Calculated properties

compound & space group & system & theory & remark & work function φ [eV] \\
\hline
AuPd8Fe2 & - & (001)-cut slab, ~12 Å thick, indexed on the ordered crystal's axes, outermost Pd replaced by Pt & DFT (PBEsol) & - & 4.96 \\
B19′ PdTi(010) surface & - & 9.0 Å thin film & DFT (PBEsol) & - & 4.30 \\
Sc3BC3 & - & (110)-cut slab, ~12 Å thick, indexed on the ordered crystal's axes, outermost Sc replaced by Mg & DFT (PBEsol) & - & 4.42 \\
cadmium oxide & - & (10-10)-cut slab, approx. thickness 13 Å, S instead of the outermost O & DFT (r2SCAN) & doubtful & 5.56 \\
Hf2VCN2 & P3m1 & (11-20) surface, 6.3 Å film & DFT (PBEsol) & - & 3.51 \\
AuZr2Ge2(100) surface & No. 127 & 3.4 Å thin film & DFT (PBEsol) & - & 4.57 \\
V2Ti2HfN5(001) surface & No. 139 & 10.6 Å thin film & r²SCAN+SOC & - & 3.05 \\
Ti3GeC(110) surface & No. 63 & 9.1 Å thin film & DFT-LDA & - & 3.35 \\
Ag2CuInSe4 & I-42m & (100) surface, 14.2 Å film & r²SCAN+SOC & - & 5.61 \\
VTi2N3(010) surface & No. 11 & 8.8 Å thin film & DFT (PBEsol) & - & 3.42 \\
CsCl-type PtSc(110) surface & - & 13.8 Å thin film & rev-vdW-DF2 & - & 3.81 \\
TiMg(101) surface & No. 129 & 10.9 Å thin film & SCAN+rVV10 & - & 3.67 \\
SnAuNiSb & - & (11-20)-cut slab, ~10 Å thick, indexed on the ordered crystal's axes, outermost Sn replaced by Pb & hybrid DFT (HSE06) & - & 4.37 \\
Ni2ZrLaGe2(11-20) surface & No. 164 & 8.3 Å thin film & rev-vdW-DF2 & - & 4.11 \\
Al2Zn3Ag3(010) surface & No. 12 & 4.6 Å thin film & DFT (r2SCAN) & - & 4.41 \\
Hf3S4Se2 & - & Y substituting for Hf in a sheet, 1 in 12 & TM & doubtful & 6.43 \\
SnCo2Zr2(100) surface & No. 65 & 7.7 Å thin film & DFT-LDA & - & 3.69 \\
La2MgCa(110) surface & No. 123 & 11.3 Å thin film & DFT (PBEsol) & - & 3.00 \\
SnWNbS6 & No. 8 & atomically thin sheet, thickness 1 layer & rVV10 & - & 5.94 \\
Au3In5Sn & - & (010) film, about 14 Å thick ({110} on the underlying cubic axes), with Ag for the outermost In & hybrid DFT (HSE06) & - & 4.27 \\
Ti4MgN5(010) surface & No. 71 & 8.4 Å thin film & EV93 & - & 2.21 \\
Rh2B & - & (001) film, about 8 Å thick & optB88-vdW & - & 5.36 \\
Ca3Mg2Zn2 & - & (100) film, about 11 Å thick (on the ordered crystal's own axes) & HISS & - & 3.16 \\
Rh3Nb2Mg(110) surface & No. 123 & 6.2 Å thin film & BEEF-vdW & - & 4.62 \\